Calculated properties

DFT (PBEsol) run on NH₂/NH-terminated amorphous Si₃N₄ (4.3 NH₂/nm², 4.3 NH/nm²), band of the bend of NH bonded to two Si (mixed with the antisymmetric Si-N stretch of NH bonded to two Si; the 2nd highest in wavenumber of 3 such; 3 modes per cell), 1.2 nm² cell (remark: not checked against measurements; one small patch, and a learned potential made the glass; rough, from few k-points) finished: in-plane IR intensity per cell (x + y) = 1300 km/mol
ωB97M-V//r2SCAN+rVV10 run on LaF3(0001), ligand transfer F* + AlCl(CH3)2 → CH3* + AlFCl(CH3), which hands CH3 to a top La atom (originally bonded to 9 F; already with 2 CH3 in place of as many F), 1.33 nm² cell (remark: r2SCAN+rVV10 missed its lab check on barriers; a higher saddle may lie on the way; the ligand ends on another atom) finished: E_a,overall (largest rise from any state to a later one, incl. desorption) = 2.87 eV
HSE06 hybrid DFT run on A-La₂O₃, complex formed by a Zr dopant on a La site and an O vacancy, charge +2, spin 1/2, on the O site with 4 La at a mean 2.39 Å, about C3v symmetry, nucleus: La with 7 O at 2.35 to 2.93 Å, 3.82 Å from the atom with the most spin, mean of 6 alike (remark: hardly checked against measurements for such a metal; the orbital term is left out, and may be large; the isotropic part lacks core polarization) finished: ¹³⁹La isotropic hyperfine coupling constant = 10.6 MHz, axial component T of the ¹³⁹La A-tensor (A∥ = a_iso + 2T) = 0.27 MHz
r2SCAN on HSE06 geometries run on 4H-SiC, complex formed by a P dopant on a Si site and a Sc dopant on a Si site, 4H polytype, charge +1, spin 1/2, on the quasi-cubic site of Si and the quasi-cubic site of Si, about C1 symmetry, nucleus: Si with 4 C at 1.86 to 1.88 Å, 1.86 Å from the atom with the most spin finished: Voronoi atomic spin population ρ = -0.002 electrons
r2SCAN+rVV10 run on wurtzite Zn₀.₆₇Mg₀.₃₃O(0001) sandwiched between short-circuited Zr-terminated ZrB₂(0001) electrodes, 8 cation planes thick, ordered alloy with zigzag chains of the rarer cation, AlB2-type ZrB2 strained to fit the film, single domain, at the interface that the polarization points away from (remark: not checked against measurements; an interface reacted) finished: areal density of O(film)–Zr(electrode) contacts = 25.7 per nm², shortest O(film)–Zr(electrode) distance = 2.07 Å, average contact length d_avg from oxygen in the film to zirconium in the electrode = 2.33 Å, areal density of Zn(film)–Zr(electrode) contacts = 22.0 per nm², shortest Zn(film)–Zr(electrode) distance = 2.99 Å, average contact length d_avg from zinc in the film to zirconium in the electrode = 3.25 Å
rev-vdW-DF2 run on dissociation of adsorbed C₂H₄ into adsorbed CH₂CH and H on Rh(100) (remark: not checked against measurements) finished: ΔE_r (each adsorbed species calculated separately) = -0.20 eV
HISS run on an O vacancy near the interface of GeO2 on Ge(001), 5.1 Å into the amorphous GeO2 from interface 2, total charge +1, reaction: among the atoms of Ge-H-Ge, a step that breaks Ge-H and forms O-H (remark: one path at one site in one model; a more direct path may be much lower; not checked against measurements) finished: energy barrier from the initial state to the transition state = 2.88 eV, reverse barrier = 2.47 eV
HSE06+rVV10 on r2SCAN+rVV10 geometries run on Y adatom on free-standing 1H-MoTe₂ monolayer with a Mo monovacancy (remark: not checked against measurements; leaving the opening costs more) finished: permeation barrier across the sheet, referenced to the lowest-energy site = 4.65 eV
r2SCAN meta-GGA run on monoclinic HfO2 in P21/c, Ba on Hf's site next to Ta on Hf's site, net spin 1 μB at charge -2 and 2 μB at charge -3 (remark: the spin is unsure; the pair isn't bound at some charges; one charge would lose its carrier to a band; this method missed its lab check) finished: E(3-/2-) - E_VBM = 4.77 eV, E_CBM - E(3-/2-) = -0.19 eV
r2SCAN meta-GGA run on amorphous InGaZnO_x (In/Ga/Zn molar ratio 1/3/6), O atom (bonded to 2 Ga and 2 Zn; 3.44 Å from the defect) at an O vacancy (charge 0; the missing O was bonded to 1 Ga and 3 Zn; nearest metals Ga at 1.6 Å, Zn at 1.7 Å, Zn at 1.8 Å, Zn at 2.7 Å and Zn at 3.0 Å) (remark: not checked against measurements; a learned potential made the glass; with the core hole its sign may differ) finished: initial-state ΔBE(O 1s) vs. the O mean in the defect-free film = 0.62 eV, initial-state contribution to the O 1s binding energy shift, referenced to the same atom with no defect present = -0.10 eV
RPBE//rev-vdW-DF2 run on Si3H8 adsorbed on Si-terminated PtSi(011) (axes b < a < c) precovered with 3.8 CH3 per nm², 1.58 nm² cell (remark: the same calculation in rev-vdW-DF2 missed its lab check on clean surfaces) finished: E_ads (negative if bound) = 0.33 eV, ΔΔE_ads vs. clean surface (positive = weaker binding) = 0.03 eV
r2SCAN meta-GGA run on Si2 V1 in P6₂22, no. 180, bound C–vacancy pair, with the vacancy on the V site,, C next to 4 Si and 1 V finished: closest C-Si contact = 1.90 Å, closest C-V contact = 2.44 Å, offset of the carbon atom from the closest occupied silicon site (perfect-crystal position) = 1.60 Å, off-centre distance of C from the nearest V vacancy site = 2.5 Å
LAK on r2SCAN geometries run on amorphous oxide of In and Zn in the atomic ratio 2:1, In atom (bonded to 5 O at 2.06 to 2.14 Å), defect-free, quenched sample 7 (remark: such values missed their lab check, which had only other elements; a learned potential made the glass) finished: QCC C_Q for In-115 = 147 MHz
r2SCAN meta-GGA run on interstitial Ir in amorphous SrTiO₃, charge 0, mean over cells (remark: not checked against measurements; a learned potential made the glass) finished: barrier to diffuse 10 Å from its lowest-energy site = 1.88 eV
LAK ΔSCF on r2SCAN geometries run on amorphous oxide of In and Ga in the atomic ratio 1:2, O atom (of a hydroxyl; neighbours Ga at 2.10 Å (which has 5 O), In at 2.18 Å (5 O), In at 2.32 Å (6 O); H at 0.976 Å; 0.98 Å from the defect) at interstitial H (charge -1; as a hydroxyl; nearest metals Ga at 2.5 Å, Ga at 2.6 Å, In at 2.6 Å, Ga at 2.8 Å and In at 2.8 Å) (remark: a learned potential made the glass; metals trap two of the electrons, and in HSE06 such forms are almost never as stable as charge +1; includes a lasting rearrangement of the glass; without the cell's charged background, about 0.2 eV higher per unit of positive charge) finished: O 1s chemical shift in binding energy, referenced to the average of all O sites in the defect-free film = 1.66 eV
ωB97M-V/SMD//B3LYP-D4 run on the aqueous cleavage of the Si-N bond of Si(OH)3-NHSiH3 (a cluster model of silicon nitride) by acid hydrolysis with H3O⁺, no further explicit waters, etchant at 1 mol/L, associative path (remark: this method missed its lab check; with so few waters the barrier may be far off; ωB97M-V's Si-N barriers are far below those from measured etch rates) finished: gas-phase electronic energy component of the Gibbs free energy of activation at 25 °C = 72.9 kJ mol⁻¹, continuum solvation term of the activation Gibbs energy ΔG‡ at 25 °C = -19.5 kJ mol⁻¹, contribution of the zero-point energy change to the free energy of activation at 25 °C = -3.5 kJ mol⁻¹, thermal enthalpy contribution to the Gibbs free energy of activation at 25 °C = -1.8 kJ mol⁻¹, contribution of the entropy of activation to ΔG‡ at 25 °C (−TΔS‡) = 4.7 kJ mol⁻¹
r2SCAN ΔSCF run on amorphous In-Ga-Zn oxide (In:Ga:Zn = 1:2:1), nearest metal to an H on metal at an O vacancy holding one H (charge -1; with two electrons trapped on metals) (remark: not checked against measurements; a learned potential made the glass; without the cell's charged background, about 0.2 eV higher per unit of positive charge; some sites may ionize in a larger cell; most sites are probably less stable than at charge +1) finished: avg. ΔBE(In 3d) (4 In sites, vs. mean In BE of the defect-free film) = -0.01 eV, lowest shift in In 3d core-electron binding energy (ΔCEBE) among 4 indium sites, measured from the indium mean in the defect-free film = -0.13 eV, ΔBE(In 3d) relative to the In mean in the defect-free film (max of 4 In sites) = 0.10 eV
ωB97X-D3(BJ) run on the gas-phase ligand exchange ScCl3 + In(CH3)3 → Sc(CH3)Cl2 + In(CH3)2Cl finished: Δ_rS(298 K, 1 bar) = 14.1 J/(mol K), ΔZPE of reaction = -2.5 kJ mol⁻¹
rev-vdW-DF2 run on reaction Mo((CH3)3CN)2Cl2* → Mo((CH3)3CN)2Cl* + Cl* on Mo(110) precovered with 9.1 NH per nm², 1.75 nm² cell (remark: this method missed its lab check on clean surfaces' barriers; the layer has a lower arrangement that the search missed; the barrier may be far too high, as the path may not begin at the reactant's lowest pose; no saddle was found on the path) finished: energy of the highest point on the proposed path relative to the gas-phase reactant = -3.07 eV
TASK run on Ga vacancy near the Al₂O₃/As-terminated In₀.₅Ga₀.₅As(001) interface, 5.4 Å into the In0.5Ga0.5As from interface 1, the upper As-terminated (001) face of In0.5Ga0.5As against Al2O3, at a site bonded to 4 As (remark: one site in one model; the defect moves or rebonds away from this site; the same calculation in HSE06 missed its lab check) finished: effective electron correlation energy, U_eff, of the defect in charge state +2 = -0.45 eV
DFT (PBEsol) run on Si(110) slab with H atoms on the remaining surface sites, band of the Ge-Si stretch of SiH bonded to two Cl and Ge (one mode per cell) at the reacting site after the step SiHCl3(g) → SiHCl2* + Cl* (at two bonded surface atoms (bare Ge and bare Ge)), 1.3 nm² cell (remark: the product may have lower forms) finished: harmonic frequency ω = 321 cm⁻¹
r2SCAN meta-GGA run on amorphous InGaZnO_x (In/Ga/Zn molar ratio 2/3/1), O atom (bonded to 1 In, 2 Ga and 1 Zn; 3.09 Å from the defect) at interstitial H (charge -1; as H on metal; nearest metals Zn at 1.6 Å, Zn at 1.8 Å, In at 2.6 Å, Ga at 3.1 Å and Ga at 3.4 Å) (remark: not checked against measurements; a learned potential made the glass; usually not the lowest form at this charge; includes a lasting rearrangement of the glass; without the cell's charged background, about 0.2 eV higher per unit of positive charge; with the core hole its sign may differ) finished: initial-state ΔBE(O 1s) vs. the O mean in the defect-free film = 0.74 eV, initial-state contribution to the O 1s binding energy shift, referenced to the same atom with no defect present = 0.07 eV
r2SCAN meta-GGA run on amorphous InGaZnO_x (In/Ga/Zn molar ratio 5/1/6), O atom (bonded to 1 In and 2 Zn; to 2 In and 2 Zn without the defect; 3.75 Å from the defect) at interstitial H (charge -1; as a hydroxyl; nearest metals Zn at 2.4 Å, Zn at 2.4 Å, In at 2.6 Å, In at 2.7 Å and Ga at 3.1 Å) (remark: not checked against measurements; a learned potential made the glass; it may ionize in a larger cell; metals trap two of the electrons, and in HSE06 such forms are almost never as stable as charge +1; without the cell's charged background, about 0.2 eV higher per unit of positive charge; with the core hole its sign may differ) finished: initial-state ΔBE(O 1s) vs. the O mean in the defect-free film = -0.09 eV, initial-state contribution to the O 1s binding energy shift, referenced to the same atom with no defect present = -0.56 eV
r2SCAN meta-GGA run on amorphous InGaZnO_x (In/Ga/Zn molar ratio 1/4/1), Ga atom (neighbours O at 1.84, 1.90, 1.96 and 1.96 Å; H at 1.70 Å; nearest metal Ga at 3.20 Å; 1.7 Å from the defect) at interstitial H (charge -1; as H on metal; nearest metals Ga at 1.7 Å, Ga at 1.8 Å, Ga at 2.7 Å, Ga at 2.9 Å and Zn at 3.2 Å) (remark: not checked against measurements; a learned potential made the glass; usually not the lowest form at this charge; without the cell's charged background, about 0.2 eV higher per unit of positive charge; with the core hole its sign may differ) finished: initial-state ΔBE(Ga 1s) vs. the Ga mean in the defect-free film = -0.36 eV, initial-state contribution to the Ga 1s binding energy shift, referenced to the same atom with no defect present = -0.36 eV
PBEsol ΔSCF on r2SCAN+rVV10 geometries run on (3OH + H₂O)/AlN(0001) with one adsorbate on each top-layer Al, Cl atom (in ClH2Si; bonded to Si; accepting 2 H bonds from O) of reacted SiH2Cl2 (split into ClH2Si (on O) and Cl (with no bond to the surface)), coverage 1.00 per nm² (remark: its lab check passed, but had no case like this; the slab has an unscreened polarization field; the surface is metastable, as it has a lower form; the slab's own field lowers the top's lines by roughly 0.55 eV against the substrate's; other products may be lower) finished: Cl 2p3/2 binding energy (referenced to the vacuum level of the adsorbate-free surface, calibrated to one measured line) = 204.35 eV
PBEsol on r2SCAN+rVV10 geometries run on slab model of the orthorhombic Pca21 Hf₀.₅Zr₀.₅O₂ (010) surface (free-standing, 6 cation layers), polar axis c, Hf and Zr in alternate planes, with 3 H2O taken up on each face per 27 Å² cell (remark: not checked against measurements) finished: E_form from bulk monoclinic P21/c and free molecular H₂O at 0 K = -104.3 meV per cation
PBEsol on r2SCAN geometries run on Al3 Ru2 in I4/mmm, no. 139, Nb dopant on an Al site, the lowest of the inequivalent sites (remark: not checked against measurements) finished: Nb impurity formation energy, referenced to bulk Nb and bulk Al = 0.14 eV
r2SCAN meta-GGA run on ordered In₀.₅Al₀.₅P in P-4m2, no. 115, Nb dopant on an Al site (remark: the spin is unsure) finished: number of unpaired electrons in the +2 charge state = 0.0, number of unpaired electrons in the +1 charge state = 1, number of unpaired electrons in the 0 charge state = 2, number of unpaired electrons in the -1 charge state = 3, μ_Nb in the PAW sphere at defect charge state q = +1 = 0.70 μB, μ_Nb in the PAW sphere at defect charge state q = 0 = 1.27 μB
RPBE//rev-vdW-DF2 run on SiH3N(CH3)2 adsorbed on Si-terminated CoSi2(111) precovered with 0.7 iPr-dad per nm², 1.49 nm² cell, iPr-dad: 1,4-diisopropyl-1,4-diazabutadiene (remark: the same calculation in rev-vdW-DF2 missed its lab check on clean surfaces; it may split as it lands) finished: E_ads (negative if bound) = 0.27 eV
transition-state theory with Eckart tunneling on r2SCAN-D4//ωB97X-D3(BJ) run on the gas-phase protolysis SiBr4 + CH3CH2OH → SiBr3OCH2CH3 + HBr (remark: the same calculation in ωB97M-V missed its lab check on rates; part of the path wasn't followed, so the barrier may be higher) finished: log₁₀ of the rate coefficient in cm³ molecule⁻¹ s⁻¹ at 100 °C in the high-pressure limit = -21.6, log₁₀ of the rate coefficient in cm³ molecule⁻¹ s⁻¹ at 200 °C in the high-pressure limit = -20.2, log₁₀ of the rate coefficient in cm³ molecule⁻¹ s⁻¹ at 300 °C in the high-pressure limit = -19.3, log₁₀ of the rate coefficient in cm³ molecule⁻¹ s⁻¹ at 400 °C in the high-pressure limit = -18.6
ωB97X-D3(BJ) run on initial complex of WCl₅ with Ga(CH₃)₃ on the gas-phase ligand-exchange pathway to W(CH₃)Cl₄ + Ga(CH₃)₂Cl, doublet finished: molar entropy at 298 K and 1 bar referenced to the isolated reactants = -151.3 J/(mol K), sum of Hirshfeld atomic charges Σq over the fragment from reactant 1 = 0.21 e, net spin population on the first reactant fragment = 0.99
r2SCAN+rVV10 run on (-111)-oriented monoclinic ZrO₂ with a bare surface, band of the Hf-O stretch of O bonded to Hf and two Zr (mixed with the skeletal bend at Zr bonded to seven O; one mode per cell) at the reacting site before the step HfCl3* → HfCl2* + Cl* (earlier: HfCl4 dissociates at its bond to Cl), 1.3 nm² cell (remark: not checked against measurements) finished: infrared intensity I_⊥ (per cell, field perpendicular to the surface plane) = 110 km/mol